1. Fe7Co(100) surface [Im-3m], sites: 1: RPA, on RPBE's structures RPA adsorption energy of H -0.17 eV, RPA adsorption energy of N -0.77 eV, RPA adsorption energy of H relative to that of N 0.60 eV
2. Mg2PtAu(100) surface [P4/mmm], sites: 2: RPA, on RPBE's structures RPA adsorption energy of H -0.42 eV, RPA adsorption energy of CO -0.74 eV, E_ads(H) − E_ads(CO) (RPA) 0.32 eV
3. Pt3Ga2GeSi3(101) surface [Imm2], sites: 2: RPA, on RPBE's structures RPA adsorption energy of H -0.18 eV, RPA adsorption energy of CO 0.05 eV, E_ads(H) − E_ads(CO) (RPA) -0.22 eV
4. HfNiH3 [Cmcm], (021) surface, sites: 1: RPA, on RPBE's structures RPA adsorption energy of H -0.15 eV
5. PtGaSe(100) surface [P2_13], sites: 1: RPA, on RPBE's structures RPA adsorption energy of H -0.08 eV, RPA adsorption energy of OH 0.16 eV, E_ads(H) − E_ads(OH) (RPA) -0.24 eV
6. NiIrGa2 [Fm-3m], (110) surface, sites: 1: RPA, on RPBE's structures RPA adsorption energy of H -0.39 eV
7. Pt2GeSi [Pmn21], (101) surface, sites: 2: RPA, on RPBE's structures RPA adsorption energy of H -0.68 eV, RPA adsorption energy of CO -0.21 eV, E_ads(H) − E_ads(CO) (RPA) -0.48 eV
8. rock-salt ZrN(100) surface [Fm-3m], sites: 1: RPA, on RPBE's structures RPA adsorption energy of H -0.08 eV
9. PdCu3(0001) surface [P6_3/mmc], sites: 1: RPA, on RPBE's structures RPA adsorption energy of H -0.30 eV
10. half-Heusler MgPdSb [F-43m], (110) surface, sites: 1: RPA, on RPBE's structures RPA adsorption energy of H 0.01 eV, RPA adsorption energy of CO -0.58 eV, E_ads(H) − E_ads(CO) (RPA) 0.59 eV
11. Ru2PdPt(001) surface [P2/m], sites: 2: RPA, on RPBE's structures RPA adsorption energy of H -0.23 eV, RPA adsorption energy of CO -1.00 eV, E_ads(H) − E_ads(CO) (RPA) 0.77 eV
12. Zr2CO(100) surface [Fd-3m], sites: 1: RPA, on RPBE's structures RPA adsorption energy of H -0.35 eV
13. NiAs-type PtBi(11-20) surface, sites: 2: RPA, on RPBE's structures RPA adsorption energy of H -0.30 eV, RPA adsorption energy of CO -0.74 eV, E_ads(H) − E_ads(CO) (RPA) 0.44 eV
14. WZnAl2(112) surface [I4/mmm], sites: 1: RPA, on RPBE's structures RPA adsorption energy of H -0.61 eV
15. Mg15Si(0001) surface [P-6m2], sites: 1: RPA, on RPBE's structures RPA adsorption energy of H -0.45 eV
16. Cu4Zn(001) surface [I4/mmm], sites: 1: RPA, on RPBE's structures RPA adsorption energy of H -0.09 eV, RPA adsorption energy of Cl -1.34 eV, RPA adsorption energy of H relative to that of Cl 1.26 eV
17. zinc-blende BP [F-43m], (110) surface, sites: 1: RPA, on RPBE's structures RPA adsorption energy of H -0.16 eV
18. Hf3Au2B4(0001) surface [P-3m1], sites: 1: RPA, on RPBE's structures RPA adsorption energy of H 0.25 eV
19. Co3Ru [P-6m2], (0001) surface, sites: 1: RPA, on RPBE's structures RPA adsorption energy of H -0.24 eV, RPA adsorption energy of CO -1.32 eV, E_ads(H) − E_ads(CO) (RPA) 1.07 eV
20. NbVO5(001) surface [P4/n], sites: 1: the study of adsorption in the RPA (on RPBE's orbitals and r²SCAN+rVV10's structures) RPA adsorption energy of H 0.08 eV